Q: What does rigid-ion Morse (force field) give for BaCaTi2O6 [Pm] (remark: doubtful)?
A: The K0 is 169 GPa.

Task: estimate the SevenNet-0 (machine-learned potential) result for In3ScO6 [R32].
Answer: K0 156 GPa